Simulation summary

* La8AgCu2 in C2/m, (110) surface, 14.9 Å film: N12 (remark: doubtful: it includes the strain energy of another functional's geometry) surface energy γ 0.99 J/m²
* Heusler ZrNi2Ga, (110) slab, 10.7 Å slab: LDA (VWN) (remark: doubtful: it includes the strain energy of another functional's geometry) surface energy γ 1.90 J/m²
* HfPt3Pd4 in Immm, (010) surface, 8.0 Å film: rev-vdW-DF2 (remark: doubtful: it includes the strain energy of another functional's geometry) surface energy γ 2.21 J/m²
* potassium trisulfide (K2S3) in Cmc2_1, (100) slab, 14.3 Å slab: PET-OMAD-S (machine-learned potential) surface energy γ 0.25 J/m²
* Fe6Co2N in I4/mmm, (101) slab, 4.1 Å slab: MACE-MPA-0 (machine-learned potential) surface energy γ 2.44 J/m²
* Co2Si3 in P-3m1, (0001) surface, 18.5 Å film: LDA (remark: doubtful: it includes the strain energy of another functional's geometry) surface energy γ 1.82 J/m²
* RbCuTe3 in C2/c, (001) slab, 3.8 Å slab: optB88-vdW (remark: doubtful: it includes the strain energy of another functional's geometry) surface energy γ 0.33 J/m²
* K2AlF6 in P-3m1, (10-10) slab, 9.7 Å slab: PET-MAD-S 1.6 (machine-learned potential) surface energy γ 0.31 J/m²
* Mg3Y3Pt2Al in P-62m, (10-10) slab, 19.3 Å slab: mBEEF (remark: doubtful: it includes the strain energy of another functional's geometry) surface energy γ 1.24 J/m²
* Hf6C5O in C2/m, (010) slab, 14.6 Å slab: r²SCAN surface energy γ 4.38 J/m²
* Sc2HfIr3 in P4/mmm, (110) slab, 4.4 Å slab: vdW-DF-cx (remark: doubtful: it includes the strain energy of another functional's geometry) surface energy γ 2.22 J/m²
* RhPt in R-3m, (10-11) surface, 4.7 Å film: r²SCAN surface energy γ 2.13 J/m²
* LiFePb2O6 in C2/c, (001) surface, 8.5 Å film: PBEsol (remark: not the ground state) surface energy γ 0.19 J/m²
* VIrGa in P-62m, (10-10) slab, 12.4 Å slab: HSE06 (remark: doubtful: it includes the strain energy of another functional's geometry) surface energy γ 2.65 J/m²
* Ir4Zn5 in I4/mmm, (110) surface, 11.2 Å film: PBEsol surface energy γ 2.54 J/m²
* ordered Ga0.8Al0.2As in Imm2, (100) slab, 4.0 Å slab: MACE-MPA-0 (machine-learned potential) surface energy γ 0.55 J/m²